Computed values

We ran r²SCAN with HSE06 band edges on N_In in ordered In₀.₁₂₅Al₀.₈₇₅N in Cm, #8 and found that its luminescence band width at room temperature for capture of a hole by the defect with charge 0 is 0.57 eV.

We ran r²SCAN with HSE06 band edges on Li_Sr in Sr₆YAl(BO₃)₆ in R-3, #148 (remark: further charges may be stable) and found that its emission linewidth at room temperature for electron capture by the 0 charge state is 0.82 eV.

We ran r²SCAN with HSE06 band edges on B_Si in SrCaSi in Pnma, #62 (remark: further charges may be stable) and found that its luminescence band width at room temperature for capture of a hole by the defect with charge -1 is 0.22 eV.

When interstitial Au in β-Ga2O3 in C2/m is calculated with r²SCAN with HSE06 band edges (remark: further charges may be stable), the emission linewidth at room temperature for electron capture by the +3 charge state is 0.83 eV.

When In_Sn in KSnPS₄ in P2₁/c, #14 is calculated with r²SCAN with HSE06 band edges, the emission linewidth at room temperature for electron capture by the 0 charge state is 0.52 eV.

We ran r²SCAN with HSE06 band edges on Nb_Zr in NaCuZrS₃ in Cmcm, #63 and found that its luminescence band width at room temperature for capture of a hole by the defect with charge 0 is 0.34 eV.

When Fe_In in chalcopyrite AgInS₂ in I-42d, #122 is calculated with DD-RSH-CAM, the luminescence band width at room temperature for capture of a hole by the defect with charge -1 is 0.34 eV.

We ran r²SCAN with HSE06 band edges on v_C in 4H-SiC (position 2a, x/a = 0, y/b = 0, z/c = 0.19) and found that its luminescence band width at room temperature for capture of a hole by the defect with charge +1 is 0.51 eV.